When KReCl$_{6}$ (space group F-43m, #216) is calculated with r2SCAN+rVV10, the DOS at E$_{F}$ with SOC is 0.54 per eV per atom.